DFT results

Q: What does GGA-PBE give for Al_Ga^{0} (site 1 of 3) in InGa3Al2N6 in Cm, #8 (24-atom cell, chemical potentials of the pure elements)?
A: The E_form is -1.74 eV.

Task: estimate the WC result for a (10-10) thin film of AgTiGe (ca. 12 Å thick, in the ordered crystal's own setting, outermost Ag sites occupied by Zn).
Answer: calculated energy band gap 0.00 eV

Q: What does DFT-LDA give for Sc3PO7 in R3m, #160?
A: The calculated energy band gap is 4.68 eV.

Q: What does GGA-PBEsol give for the (100) surface of Ba2CdAs2 in Cmc21 (6.8 Å film)?
A: The electron affinity χ is 2.80 eV.

Q: What does GGA-PBE give for the (11-20) surface of Sc2CSe in R3m (11.4 Å film)?
A: The IP is 3.49 eV.

Q: What does GGA-PBEsol give for an atomically thin sheet of W3S5Te in Cm, #8 (2-layer-thick film)?
A: The calculated energy band gap is 0.95 eV.

Task: estimate the r2SCAN meta-GGA result for MgO in Fm-3m.
Answer: highest phonon frequency at q = 0 for the cell used in the calculation 559.6 1/cm

Task: estimate the GGA-PBEsol result for P_N (site 2 of 4) in TaMoN2 in P3m1, #156 (1/16 substitution).
Answer: substitution energy E_sub 1.62 eV

Task: estimate the r2SCAN meta-GGA result for ordered Hf0.5Zr0.5Cl4 in P2, #3 (remark: doubtful).
Answer: direction-averaged hole mass mh (harmonic mean) 2.050 m0

Task: estimate the GGA-PBEsol result for the VPtNi (001) surface in C2/c, #15 (10.7 Å thick film).
Answer: nearest-neighbor distance averaged over all atoms 2.520 Å, slab thickness between the outermost nuclei 8.567 Å and shortest nearest-neighbor distance 2.485 Å

Task: estimate the DFT-LDA result for P substituting for Se in SiSe2 in C2/c (1 in 24).
Answer: calculated width of the largest electronic gap close to EF 1.045 eV and calculated electronic gap between occupied and empty levels 0.180 eV
Experimentally, undoped SiSe2 (phase not stated) has a band gap of 2.4 eV.

Task: estimate the PET-OMat-S (machine-learned potential) result for I_Te (site 2 of 5) in In7Te10 in R32, #155 (1/20 substitution).
Answer: substitution energy E_sub -0.31 eV

Task: estimate the PBE+D3(BJ) result for an atomically thin sheet of As4P3Br3 in Cm, #8 (2-layer-thick film) (remark: doubtful).
Answer: IP 5.22 eV

Task: estimate the RPBE result for the Sc2AlN3 (010) surface in C2/c, #15 (13.9 Å thick film) (remark: doubtful: it includes the strain energy of another functional's geometry).
Answer: E_surf 2.41 J/m2

Task: estimate the GGA-PBEsol result for the ordered Sn2.5Ge0.5C2 (11-20) surface in R3m, #160 (3.7 Å thick film).
Answer: E_surf 0.95 J/m2

Task: estimate the GGA-PBE result for a (100) thin film of nickel monosilicide (~8 Å thick, outermost Si replaced by Al) (remark: doubtful).
Answer: density of electronic states g(E) within roughly 0.2 eV on either side of the Fermi level 0.553 states/eV per atom

Task: estimate the PBE+D3(BJ) result for ordered Hf0.75Zr0.25Se0.25S0.75Te in Cm, #8.
Answer: formation energy -1.20 eV per atom

Task: estimate the PBE+D3(BJ) result for an atomically thin sheet of bismuth telluride in R-3m, #166 (2-layer-thick film).
Answer: nearest-neighbor distance averaged over all atoms 3.098 Å, vertical distance between the top and bottom atoms 17.70 Å and average spacing between adjacent layers 10.15 Å

Q: What does GGA-PBE give for potassium hexachlorohafnate in Fm-3m, #225?
A: The formation energy is -2.01 eV per atom.
In experiments on K2HfCl6 (Fm-3m), the formation enthalpy is -1957 kJ/mol (298 K).

Q: What does GGA-PBE give for Pb2SnS2Se in P3m1, #156 (remark: without LO-TO splitting)?
A: The maximum zone-center phonon frequency (no LO-TO splitting) is 220 1/cm.

Q: What does GGA-PBEsol give for the ditantalum silicide (101) surface in I4/mcm, #140 (9.7 Å thick film)?
A: The work function is 4.07 eV.

Q: What does HSE06@PBE give for a (0001) thin film of yttrium oxide (thickness: approx. 10 Å)?
A: The calculated energy band gap is 3.80 eV.

Q: What does r²SCAN+rVV10 give for an atomically thin sheet of VHfS4 in P2/m, #10 (1-layer)?
A: The net magnetization is 0.17 Bohr magnetons per atom.

Q: What does DFT-LDA give for the (100) facet of white tin (tin) (17.8 Å thick film) (remark: doubtful: the k-mesh, or the interpolation on it, may be too coarse)?
A: The density of electronic states g(E) within roughly 0.2 eV on either side of the Fermi level is 0.518 states/eV per atom.